Relaxed structures from a DFT study of V on Si's site near the interface of SiO2 on the polar faces of 4H-SiC

They can include metastable forms and reference structures, such as a clean host or a free molecule. Learned potentials proposed many of the starting structures, and made any amorphous part.

A periodic cell (C91H8O63Si119V, charge +1), relaxed in r2SCAN:
282
Lattice="11.0972 0 0 -0.4268 11.089 0 -0.8096 0.6209 25.9901" pbc="T T T"
O 8.629 6.543 0.05
C 9.652 5.658 0.382
C 4.132 4.631 0.499
C 4.97 1.652 0.626
C 6.042 6.924 0.645
C 3.167 7.625 0.625
C 10.88 0.051 0.742
C 7.986 1.065 0.74
C 7.122 3.929 0.743
C 1.154 5.198 0.741
C 8.227 9.153 0.656
C 2.33 10.542 0.746
C 1.95 2.331 0.755
C 10.124 2.922 0.787
C 0.174 8.238 0.773
C 5.292 9.847 0.776
Si 3.67 2.891 1.231
Si 2.851 5.834 1.192
V 7.774 7.403 1.24
Si 6.627 2.205 1.338
Si 8.881 4.19 1.324
Si 5.788 5.128 1.282
Si 4.828 8.142 1.346
Si 1.894 8.81 1.337
Si 6.996 10.386 1.287
Si 1.486 0.629 1.375
Si 0.694 3.509 1.405
Si -0.067 6.486 1.354
Si 9.999 9.466 1.376
Si 4.034 11.067 1.354
Si 9.679 1.291 1.5
C 2.793 5.835 3.128
C 6.619 2.156 3.219
C 3.65 2.894 3.155
C 8.788 4.344 3.199
C 5.761 5.112 3.172
C -0.198 6.538 3.216
C 7.904 7.312 3.194
C 4.886 8.079 3.213
C 1.916 8.796 3.218
C 10.015 9.506 3.244
C 7.042 10.321 3.19
C 4.048 11.04 3.231
C 1.488 0.652 3.251
C 9.629 1.362 3.327
C 0.659 3.581 3.267
Si 5.334 3.384 3.838
Si 2.376 4.115 3.827
Si 7.475 5.565 3.816
Si 4.479 6.34 3.826
Si 1.522 7.059 3.833
Si 6.598 8.582 3.821
Si 6.181 0.437 3.863
Si 3.202 1.176 3.857
Si 0.235 1.875 3.927
Si 8.329 2.62 3.87
Si 10.484 4.821 3.873
Si 9.626 7.784 3.856
Si 3.615 9.312 3.867
Si 0.637 10.017 3.879
Si 8.741 10.737 3.903
C 6.186 0.415 5.747
C 8.321 2.626 5.749
C 5.335 3.377 5.732
C 2.368 4.118 5.73
C 10.468 4.839 5.748
C 7.471 5.585 5.71
C 4.479 6.338 5.719
C 1.51 7.063 5.726
C 9.61 7.792 5.739
C 6.613 8.556 5.716
C 3.201 1.168 5.754
C 0.221 1.886 5.792
C 3.623 9.3 5.753
C 0.639 10.021 5.765
C 8.742 10.743 5.773
Si 7.889 7.316 6.346
Si 1.501 0.66 6.407
Si 9.599 1.387 6.385
Si 6.608 2.135 6.375
Si 3.635 2.887 6.388
Si 0.663 3.619 6.379
Si 8.754 4.353 6.362
Si 5.755 5.106 6.353
Si 2.784 5.837 6.378
Si -0.194 6.565 6.364
Si 4.903 8.062 6.368
Si 1.923 8.79 6.387
Si 10.03 9.52 6.394
Si 7.033 10.273 6.393
Si 4.053 11.023 6.393
C 8.749 4.354 8.235
C 5.748 5.109 8.233
C -0.195 6.576 8.236
C 7.881 7.327 8.221
C 1.496 0.664 8.289
C 9.592 1.386 8.252
C 6.6 2.124 8.253
C 3.632 2.882 8.281
C 0.662 3.623 8.252
C 2.777 5.839 8.272
C 4.905 8.061 8.258
C 1.923 8.791 8.272
C 10.027 9.527 8.273
C 7.029 10.274 8.279
C 4.051 11.017 8.284
Si 7.011 3.855 8.837
Si 9.179 6.109 8.824
Si 7.89 0.913 8.917
Si 4.9 1.649 8.942
Si 1.927 2.397 8.927
Si 10.056 3.102 8.85
Si 4.052 4.605 8.917
Si 1.07 5.342 8.911
Si 6.182 6.828 8.887
Si 3.205 7.562 8.917
Si 0.214 8.295 8.902
Si 8.312 9.04 8.902
Si 5.324 9.781 8.925
Si 2.347 10.518 8.919
Si -0.649 11.261 8.909
C 10.063 3.093 10.709
C 6.998 3.846 10.686
C 9.174 6.117 10.671
C 7.89 0.919 10.824
C 1.92 2.406 10.83
C 4.052 4.607 10.823
C 1.064 5.34 10.818
C 6.179 6.828 10.782
C 3.206 7.565 10.82
C 0.206 8.292 10.789
C 8.307 9.042 10.795
C 5.321 9.781 10.826
C 2.339 10.521 10.803
C -0.656 11.271 10.797
C 4.893 1.648 10.868
Si 8.745 4.353 11.109
Si 1.484 0.672 11.416
Si 5.784 5.09 11.396
Si -0.246 6.559 11.403
Si 7.894 7.297 11.395
Si 1.908 8.796 11.425
Si 10.025 9.539 11.402
Si 7.031 10.277 11.448
Si 9.599 1.423 11.457
Si 6.618 2.162 11.457
Si 3.613 2.898 11.507
Si 0.616 3.619 11.461
Si 2.777 5.841 11.46
Si 4.913 8.058 11.471
Si 4.033 10.995 11.487
C 8.748 4.338 12.832
C 1.484 0.674 13.272
C 5.824 5.079 13.276
C -0.277 6.532 13.304
C 7.909 7.27 13.291
C 1.885 8.794 13.297
C 10.023 9.556 13.269
C 7.027 10.28 13.337
C 9.593 1.451 13.432
C 6.628 2.176 13.388
C 0.574 3.623 13.413
C 2.791 5.856 13.364
C 4.926 8.053 13.414
C 4.026 10.979 13.408
C 3.591 2.917 13.471
Si 7.645 5.437 13.809
Si 8.364 2.878 13.891
Si 10.204 4.791 13.861
Si 4.561 6.296 13.934
Si 1.429 7.07 13.904
Si 9.604 7.814 13.859
Si 0.624 10.042 13.895
Si 8.737 10.778 13.937
Si 6.173 0.43 13.976
Si 3.168 1.143 13.979
Si 0.233 1.871 14
Si 5.356 3.411 13.973
Si 6.67 8.526 13.975
Si 3.561 9.214 14.042
Si 2.254 4.193 14.051
C 8.729 4.405 15.158
H 1.266 7.144 15.35
O 9.545 7.951 15.49
O 0.669 10.207 15.542
O 6.04 0.454 15.592
O 2.953 1.018 15.612
O 5.515 3.623 15.605
O 4.792 6.16 15.564
O 6.996 8.569 15.609
O 8.743 10.526 15.57
O 0.429 1.657 15.662
O 1.993 4.478 15.667
O 3.32 8.944 15.659
Si 8.495 9.015 16.142
Si 1.523 0.539 16.238
H 8.709 4.448 16.244
Si 5.183 4.91 16.534
H 10.387 1.767 17.084
Si 2.395 5.13 17.106
O 2.442 6.746 17.1
Si 3.063 8.248 17.119
Si 6.196 0.777 17.154
O 7.421 1.819 17.314
O 3.875 4.56 17.42
O 6.271 5.284 17.665
O 8.764 8.973 17.71
O 4.859 1.486 17.764
O 4.522 8.198 17.798
O 1.188 11.491 17.845
O 9.995 1.545 17.941
O 6.058 10.433 17.872
O 2.059 9.094 18.072
O 1.486 4.591 18.333
Si 8.589 2.174 18.374
O 8.723 3.792 18.54
Si 5.568 9.085 18.634
O 8.953 6.495 18.709
Si 8.379 7.998 18.936
O 6.767 8.074 19.022
Si 1.453 10.31 18.956
Si 4.542 2.244 19.168
O 2.987 2.653 19.348
Si 5.878 5.056 19.262
O 5.492 3.499 19.439
Si 8.696 5.097 19.501
Si 1.852 3.746 19.68
H 4.821 5.949 19.727
O 0.069 9.981 19.722
O 8.14 1.457 19.758
O 4.861 9.565 19.995
O 7.22 5.261 20.148
O 0.504 3.018 20.218
O 2.498 10.67 20.163
O 4.956 1.176 20.304
O 9.003 8.599 20.288
O 9.784 4.893 20.679
Si 4.045 10.773 20.662
O 2.337 4.747 20.9
Si 10.047 9.687 20.851
Si 8.646 1.181 21.256
Si -0.546 3.611 21.314
O 9.232 11.007 21.315
O 9.478 2.493 21.731
O 0.821 6.68 21.901
O 7.327 0.943 22.188
Si 1.563 5.273 22.23
O -0.388 9.013 22.176
O 4.484 10.682 22.227
O 0.371 4.187 22.552
Si 0.038 7.66 22.915
Si 5.588 11.565 23.026
O 2.515 5.572 23.515
O 9.832 6.91 23.603
O 5.216 1.634 23.788
O 1.074 7.97 24.126
O 4.066 3.724 24.196
O 8.87 4.444 24.177
O 3.88 8.158 24.199
O 6.621 8.312 24.205
O 9.785 1.976 24.285
O 5.098 6.001 24.3
O 2.426 10.127 24.336
O 8.705 10.344 24.307
O 6.124 10.725 24.295
O 0.019 11.183 24.32
O 2.62 1.589 24.37
Si 3.675 5.204 24.587
Si 4.072 2.23 24.726
Si 9.693 5.759 24.738
Si 5.279 7.548 24.742
Si 2.421 8.572 24.765
Si 7.268 9.73 24.775
Si 1.514 11.315 24.894
Si 9.653 11.577 24.862
Si 8.848 3.056 25.05
O 7.47 2.124 25.334
O 0.129 5.51 25.302
H 6.306 4.518 25.638
H 1.038 2.984 25.653
H -0.638 8.858 25.667
H 4.456 10.474 25.674

A periodic cell (C91H8O63Si119V, charge +1), relaxed in r2SCAN:
282
Lattice="11.0972 0 0 -0.4268 11.089 0 -0.8096 0.6209 25.9901" pbc="T T T"
C 4.063 4.626 0.499
C 4.928 1.627 0.643
C 3.171 7.619 0.615
C 7.962 1.042 0.725
C 0.982 5.283 0.709
C 9.232 6.002 0.74
C 6.122 6.85 0.686
C 8.274 9.066 0.686
C 10.852 0.098 0.755
C 1.887 2.371 0.751
C 10.021 3.031 0.769
C 7.031 3.875 0.766
C 0.187 8.282 0.792
C 5.301 9.815 0.773
C 2.318 10.553 0.75
Si 3.624 2.886 1.234
Si 2.762 5.846 1.168
Si 6.587 2.163 1.346
Si 5.733 5.099 1.301
V 7.873 7.304 1.326
Si 4.861 8.097 1.339
Si 1.901 8.816 1.338
Si 7.015 10.34 1.276
Si 1.464 0.653 1.377
Si 0.61 3.565 1.378
Si 8.738 4.272 1.381
Si -0.198 6.581 1.429
Si 10.004 9.496 1.389
Si 4.027 11.042 1.361
Si 9.635 1.35 1.49
C 2.753 5.837 3.118
C 6.593 2.145 3.229
C 3.619 2.892 3.158
C 8.738 4.347 3.247
C 5.726 5.102 3.19
C 7.877 7.319 3.24
C 4.874 8.068 3.213
C 1.905 8.799 3.224
C 7.033 10.313 3.187
C 4.033 11.031 3.237
C 1.469 0.663 3.254
C 9.603 1.38 3.321
C 0.619 3.603 3.252
C -0.219 6.563 3.275
C 10.004 9.518 3.258
Si 5.305 3.375 3.846
Si 2.341 4.119 3.821
Si 4.446 6.335 3.826
Si 6.573 8.586 3.837
Si 6.165 0.429 3.866
Si 3.183 1.174 3.859
Si 0.211 1.889 3.92
Si 8.298 2.621 3.889
Si 10.449 4.834 3.889
Si 7.433 5.563 3.852
Si 1.503 7.067 3.852
Si 9.608 7.806 3.893
Si 3.602 9.306 3.87
Si 0.626 10.025 3.885
Si 8.727 10.749 3.902
C 5.313 3.375 5.74
C 2.343 4.12 5.729
C 7.443 5.592 5.736
C 4.454 6.338 5.723
C 1.493 7.068 5.742
C 6.59 8.562 5.729
C 6.169 0.413 5.752
C 3.184 1.168 5.757
C 0.201 1.892 5.79
C 8.297 2.627 5.764
C 10.443 4.845 5.761
C 9.586 7.802 5.766
C 3.607 9.3 5.757
C 0.623 10.025 5.772
C 8.724 10.751 5.775
Si 1.482 0.665 6.409
Si 9.58 1.392 6.391
Si 6.586 2.134 6.383
Si 3.612 2.888 6.391
Si 0.641 3.623 6.384
Si 8.731 4.355 6.375
Si 5.727 5.106 6.364
Si 2.762 5.838 6.386
Si -0.213 6.571 6.376
Si 7.865 7.324 6.365
Si 4.882 8.062 6.376
Si 1.907 8.793 6.395
Si 10.012 9.531 6.405
Si 7.016 10.277 6.401
Si 4.036 11.023 6.397
C 8.731 4.356 8.246
C 5.728 5.11 8.242
C -0.212 6.579 8.246
C 7.863 7.33 8.235
C 1.479 0.668 8.292
C 9.577 1.389 8.258
C 6.582 2.125 8.26
C 3.614 2.884 8.285
C 0.644 3.626 8.258
C 2.76 5.839 8.279
C 4.888 8.062 8.265
C 1.907 8.794 8.28
C 10.012 9.532 8.282
C 7.015 10.277 8.286
C 4.035 11.018 8.287
Si 6.993 3.856 8.845
Si 9.163 6.112 8.834
Si 7.875 0.916 8.923
Si 4.883 1.65 8.946
Si 1.91 2.399 8.932
Si 10.04 3.105 8.857
Si 4.034 4.606 8.924
Si 1.054 5.344 8.918
Si 6.165 6.829 8.895
Si 3.189 7.563 8.924
Si 0.198 8.299 8.909
Si 8.297 9.044 8.91
Si 5.309 9.782 8.929
Si 2.332 10.521 8.923
Si -0.664 11.265 8.916
C 10.05 3.094 10.716
C 6.985 3.847 10.692
C 9.162 6.118 10.68
C 7.878 0.921 10.829
C 1.907 2.408 10.834
C 4.038 4.608 10.828
C 1.051 5.342 10.824
C 6.166 6.828 10.789
C 3.193 7.566 10.826
C 0.193 8.294 10.796
C 8.296 9.043 10.801
C 5.31 9.782 10.829
C 2.327 10.522 10.807
C -0.668 11.273 10.803
C 4.88 1.649 10.871
Si 8.732 4.353 11.115
Si 1.472 0.674 11.42
Si 5.771 5.091 11.401
Si -0.258 6.56 11.41
Si 7.882 7.297 11.401
Si 1.896 8.798 11.43
Si 10.013 9.541 11.408
Si 9.586 1.424 11.463
Si 6.606 2.162 11.461
Si 3.601 2.9 11.509
Si 0.603 3.621 11.467
Si 2.764 5.842 11.466
Si 4.902 8.058 11.475
Si 7.02 10.277 11.451
Si 4.021 10.996 11.488
C 8.738 4.337 12.838
C 1.476 0.676 13.274
C 5.815 5.079 13.28
C -0.286 6.533 13.31
C 7.9 7.27 13.296
C 1.877 8.795 13.302
C 10.016 9.557 13.276
C 7.021 10.278 13.337
C 9.584 1.451 13.439
C 6.619 2.175 13.392
C 0.564 3.625 13.418
C 2.782 5.857 13.369
C 4.918 8.053 13.415
C 4.019 10.978 13.407
C 3.583 2.919 13.469
Si 7.635 5.437 13.814
Si 8.355 2.878 13.896
Si 10.194 4.792 13.867
Si 4.553 6.297 13.937
Si 1.42 7.072 13.91
Si 9.595 7.814 13.864
Si 0.617 10.044 13.898
Si 8.729 10.777 13.943
Si 6.168 0.425 13.974
Si 3.163 1.145 13.972
Si 0.225 1.873 14.004
Si 5.347 3.41 13.975
Si 6.661 8.526 13.978
Si 3.555 9.214 14.043
Si 2.246 4.193 14.054
C 8.718 4.406 15.163
H 1.258 7.146 15.356
O 9.537 7.949 15.495
O 0.671 10.213 15.544
O 6.054 0.429 15.589
O 2.959 1.028 15.604
O 5.509 3.621 15.607
O 4.788 6.161 15.566
O 6.987 8.566 15.611
O 8.733 10.523 15.576
O 0.429 1.661 15.664
O 1.992 4.476 15.671
O 3.324 8.939 15.66
Si 8.485 9.013 16.146
Si 1.532 0.547 16.231
H 8.698 4.447 16.249
Si 5.183 4.91 16.534
H 10.401 1.75 17.107
Si 2.396 5.128 17.109
O 2.437 6.744 17.106
Si 3.075 8.24 17.119
Si 6.219 0.744 17.151
O 7.444 1.782 17.317
O 3.877 4.563 17.423
O 6.274 5.279 17.664
O 8.753 8.966 17.715
O 4.882 1.452 17.751
O 4.538 8.172 17.792
O 1.222 11.509 17.832
O 6.077 10.403 17.874
O 10.012 1.526 17.965
O 2.085 9.103 18.07
O 1.496 4.574 18.337
Si 8.601 2.153 18.384
O 8.721 3.775 18.519
Si 5.575 9.061 18.638
O 8.95 6.484 18.702
Si 8.387 7.988 18.944
Si 1.472 10.325 18.938
Si 4.556 2.213 19.148
O 6.775 8.062 19.053
O 2.99 2.589 19.285
Si 5.88 5.038 19.26
O 5.486 3.482 19.424
Si 8.699 5.079 19.482
O 0.055 10.021 19.645
Si 1.882 3.691 19.653
H 4.83 5.933 19.736
O 8.15 1.456 19.779
O 4.846 9.546 19.985
O 7.227 5.231 20.142
O 0.527 2.99 20.207
O 2.495 10.667 20.171
O 4.969 1.159 20.297
O 9.04 8.588 20.285
O 9.799 4.872 20.644
Si 4.048 10.761 20.661
Si 10.085 9.699 20.81
O 2.44 4.637 20.882
Si 8.665 1.171 21.274
Si -0.522 3.604 21.29
O 9.248 10.989 21.321
O 9.516 2.48 21.736
O 1.081 6.709 21.74
O -0.228 9.035 22.071
O 7.349 0.932 22.22
Si 1.656 5.247 22.164
O 4.502 10.665 22.221
O 0.401 4.236 22.498
Si 0.214 7.646 22.731
Si 5.611 11.516 23.047
O 9.994 6.784 23.18
O 2.531 5.509 23.509
O 5.224 1.548 23.853
O 1.149 7.921 24.038
O 8.857 4.435 24.081
O 4.12 3.693 24.223
O 9.773 2.009 24.311
O 5.084 5.979 24.312
O 3.949 8.191 24.255
O 6.711 8.207 24.315
O 2.406 10.12 24.335
O 8.714 10.352 24.334
O 6.144 10.613 24.277
O 0.004 11.209 24.33
O 2.613 1.587 24.365
Si 9.646 5.836 24.425
Si 3.675 5.165 24.598
Si 4.072 2.196 24.746
Si 5.316 7.503 24.795
Si 2.447 8.562 24.751
Si 7.312 9.669 24.81
Si 1.504 11.315 24.896
Si 9.641 11.606 24.879
Si 8.806 3.1 25.03
O 7.448 2.126 25.32
O -0.058 5.645 25.273
O 8.604 6.722 25.331
H 0.999 3.003 25.646
H 6.247 4.479 25.662
H -0.641 8.861 25.686
H 4.457 10.45 25.671

A periodic cell (C91H8O63Si119V, charge +1), relaxed in r2SCAN:
282
Lattice="11.0972 0 0 -0.4268 11.089 0 -0.8096 0.6209 25.9901" pbc="T T T"
C 9.613 6.367 0.196
C 4.084 4.625 0.499
C 3.211 7.636 0.618
C 7.971 1.042 0.745
C 4.909 1.602 0.655
C 1.063 5.297 0.731
O 8.58 5.532 0.684
C 6.131 6.855 0.676
C 8.316 9.086 0.665
C 2.339 10.584 0.748
C 10.871 0.136 0.75
C 1.889 2.393 0.757
C 10.021 3.043 0.834
C 6.939 3.763 0.831
C 0.281 8.37 0.783
C 5.322 9.817 0.779
Si 3.63 2.888 1.241
Si 2.811 5.856 1.172
V 7.954 7.238 1.18
Si 5.733 5.084 1.316
Si 4.892 8.099 1.345
Si 1.961 8.859 1.343
Si 7.042 10.318 1.279
Si 1.479 0.674 1.38
Si 6.539 2.085 1.389
Si 0.627 3.595 1.403
Si -0.073 6.654 1.361
Si 10.037 9.521 1.367
Si 4.036 11.032 1.366
Si 9.65 1.339 1.51
Si 8.625 4.055 1.473
C 2.776 5.837 3.121
C 3.632 2.888 3.165
C 5.735 5.096 3.201
C -0.22 6.561 3.218
C 7.922 7.296 3.154
C 4.897 8.061 3.216
C 1.93 8.802 3.226
C 10.026 9.52 3.243
C 7.053 10.3 3.19
C 4.047 11.019 3.244
C 1.484 0.665 3.257
C 9.616 1.37 3.34
C 6.596 2.114 3.264
C 0.637 3.602 3.266
C 8.736 4.316 3.276
Si 2.359 4.119 3.829
Si 7.444 5.569 3.841
Si 4.463 6.333 3.834
Si 1.514 7.064 3.833
Si 6.609 8.561 3.809
Si 6.176 0.4 3.886
Si 3.199 1.167 3.865
Si 0.226 1.886 3.93
Si 8.302 2.586 3.927
Si 5.317 3.366 3.86
Si 10.46 4.833 3.872
Si 9.619 7.801 3.859
Si 3.624 9.296 3.879
Si 0.643 10.023 3.881
Si 8.746 10.735 3.906
C 2.357 4.116 5.733
C 10.454 4.844 5.75
C 7.456 5.59 5.729
C 4.466 6.333 5.728
C 1.501 7.062 5.729
C 9.601 7.797 5.744
C 6.612 8.547 5.714
C 6.182 0.397 5.766
C 3.199 1.162 5.763
C 0.214 1.888 5.797
C 8.307 2.615 5.787
C 5.326 3.368 5.751
C 3.623 9.291 5.764
C 0.637 10.021 5.77
C 8.74 10.742 5.779
Si 1.496 0.66 6.412
Si 9.595 1.381 6.401
Si 6.594 2.121 6.396
Si 3.624 2.882 6.398
Si 0.652 3.622 6.383
Si 8.742 4.352 6.373
Si 5.741 5.102 6.366
Si 2.773 5.835 6.384
Si -0.204 6.569 6.367
Si 7.884 7.317 6.359
Si 4.902 8.055 6.374
Si 1.919 8.787 6.392
Si 10.027 9.521 6.4
Si 7.032 10.261 6.401
Si 4.048 11.013 6.406
C 8.742 4.352 8.245
C 5.741 5.105 8.244
C -0.202 6.575 8.241
C 7.877 7.325 8.232
C 1.49 0.662 8.295
C 9.589 1.381 8.265
C 6.591 2.117 8.269
C 3.624 2.879 8.29
C 0.654 3.623 8.258
C 2.77 5.836 8.278
C 4.903 8.057 8.264
C 1.919 8.788 8.278
C 10.024 9.525 8.28
C 7.027 10.267 8.288
C 4.045 11.012 8.294
Si 7.004 3.851 8.847
Si 9.175 6.107 8.833
Si 7.885 0.908 8.927
Si 1.919 2.395 8.934
Si 10.05 3.1 8.859
Si 4.045 4.603 8.925
Si 1.063 5.341 8.917
Si 6.179 6.824 8.896
Si 3.202 7.559 8.923
Si 0.21 8.293 8.909
Si 8.31 9.037 8.912
Si 5.321 9.776 8.932
Si 2.342 10.514 8.926
Si -0.652 11.257 8.919
Si 4.892 1.644 8.953
C 10.059 3.09 10.717
C 6.994 3.843 10.695
C 9.171 6.114 10.68
C 7.886 0.915 10.833
C 1.915 2.405 10.835
C 4.047 4.605 10.829
C 1.06 5.339 10.824
C 6.177 6.824 10.791
C 3.203 7.563 10.826
C 0.203 8.289 10.796
C 8.305 9.038 10.804
C 5.319 9.778 10.833
C 2.335 10.518 10.81
C -0.659 11.267 10.806
C 4.888 1.645 10.876
Si 8.741 4.35 11.118
Si 1.48 0.67 11.421
Si 5.78 5.088 11.404
Si -0.249 6.556 11.411
Si 7.891 7.293 11.404
Si 1.905 8.793 11.431
Si 10.023 9.536 11.411
Si 9.595 1.42 11.465
Si 6.614 2.158 11.465
Si 3.609 2.897 11.512
Si 0.612 3.618 11.468
Si 2.773 5.839 11.466
Si 4.911 8.054 11.477
Si 7.029 10.273 11.456
Si 4.03 10.992 11.492
C 8.745 4.335 12.841
C 1.483 0.673 13.276
C 5.822 5.076 13.283
C -0.279 6.53 13.312
C 7.908 7.267 13.3
C 1.885 8.792 13.304
C 10.023 9.554 13.279
C 7.027 10.275 13.344
C 9.59 1.448 13.44
C 6.626 2.172 13.396
C 0.571 3.622 13.418
C 2.789 5.854 13.37
C 4.926 8.05 13.418
C 4.025 10.975 13.411
C 3.589 2.917 13.472
Si 7.643 5.434 13.817
Si 8.362 2.875 13.899
Si 10.202 4.789 13.869
Si 4.559 6.294 13.939
Si 1.427 7.069 13.912
Si 9.603 7.811 13.869
Si 0.624 10.041 13.9
Si 8.736 10.774 13.948
Si 6.173 0.424 13.981
Si 3.169 1.143 13.975
Si 0.231 1.871 14.003
Si 5.353 3.408 13.978
Si 6.668 8.523 13.983
Si 3.562 9.211 14.046
Si 2.251 4.191 14.057
C 8.726 4.402 15.166
H 1.267 7.144 15.358
O 9.543 7.947 15.5
O 0.676 10.212 15.546
O 6.046 0.438 15.596
O 2.961 1.027 15.606
O 5.512 3.62 15.611
O 4.788 6.157 15.569
O 6.993 8.564 15.617
O 8.741 10.52 15.58
O 0.43 1.661 15.664
O 1.99 4.479 15.672
O 3.33 8.938 15.662
Si 1.532 0.549 16.231
Si 8.492 9.01 16.153
H 8.707 4.444 16.252
Si 5.179 4.907 16.539
H 10.385 1.752 17.106
Si 2.392 5.128 17.113
O 2.443 6.745 17.111
Si 3.076 8.242 17.123
Si 6.2 0.762 17.158
O 7.425 1.803 17.321
O 3.871 4.557 17.424
O 6.265 5.281 17.671
O 8.757 8.964 17.723
O 1.644 0.425 17.832
O 4.862 1.471 17.757
O 4.537 8.182 17.801
O 6.063 10.421 17.882
O 9.993 1.531 17.963
O 2.08 9.106 18.067
O 1.484 4.583 18.339
Si 8.585 2.162 18.388
O 8.713 3.781 18.541
Si 5.571 9.076 18.648
O 8.941 6.486 18.72
Si 1.462 10.327 18.934
Si 8.386 7.994 18.958
O 6.775 8.083 19.067
Si 4.534 2.23 19.157
O 2.972 2.617 19.316
Si 5.865 5.048 19.266
O 5.471 3.493 19.436
Si 8.683 5.084 19.505
O 0.045 10.021 19.639
Si 1.849 3.712 19.67
H 4.813 5.946 19.732
O 8.129 1.455 19.776
O 4.839 9.559 19.994
O 0.492 3.001 20.21
O 7.207 5.243 20.154
O 2.48 10.671 20.168
O 4.95 1.169 20.298
O 9.047 8.584 20.301
O 9.769 4.875 20.681
Si 4.03 10.771 20.661
Si 10.084 9.707 20.815
O 2.37 4.676 20.901
Si 8.639 1.165 21.271
Si -0.552 3.597 21.311
O 9.235 10.995 21.309
O 9.478 2.476 21.748
O 0.938 6.674 21.834
O -0.217 9.075 22.086
O 7.325 0.915 22.213
Si 1.59 5.235 22.213
O 4.461 10.679 22.224
O 0.366 4.19 22.536
Si 0.168 7.701 22.813
Si 5.599 11.488 23.05
O 9.894 7.011 23.398
O 2.523 5.481 23.525
O 5.25 1.509 23.908
O 1.189 7.956 24.053
O 4.179 3.694 24.241
O 3.994 8.245 24.246
O 6.141 10.525 24.229
O 9.76 2.15 24.341
O 8.74 4.685 24.32
O 5.083 5.996 24.297
O 2.403 10.156 24.337
O 8.719 10.455 24.308
O 0.002 11.325 24.323
O 2.628 1.623 24.357
O 6.803 8.152 24.379
Si 3.691 5.16 24.598
Si 9.581 6.083 24.678
Si 4.093 2.196 24.762
Si 5.338 7.512 24.794
Si 2.487 8.6 24.756
Si 7.365 9.681 24.808
Si 10.061 0.627 24.869
Si 1.506 11.36 24.893
Si 8.78 3.217 25.086
O -0.023 5.705 25.297
O 7.453 2.175 25.352
H 1 3.03 25.652
H 6.213 4.371 25.73
H -0.551 8.962 25.677
H 4.48 10.45 25.677
